First-principles data

When MnFe3B3 [Pnma] (j: 0.68, double counting: fixed, bands: pbesol, kelvin: 600) is calculated with PBEsol+DMFT at 600 K with J = 0.68 eV and a fixed double counting, the magnetic ions' share of the states at the poorer edge of the gap by DMFT, taken as 0 if there is no gap or a wide band sets it is 0.00 %.